DFT results

| crystal | space group | system | theory | remark | result |
|---|---|---|---|---|---|
| Pd$_2$ZrSr | P4/mmm | (001) biaxial strain, ε = -0.5% | DFT (PBEsol) | doubtful: the k-mesh, or the interpolation on it, may be too coarse; without LO-TO splitting | ω$_{max}$(Γ) 181 cm-1 |
| Sn$_3$SSe$_3$Te$_2$ | P3m1 | - | rVV10 | - | mean atomic volume 28.2 A^3/atom |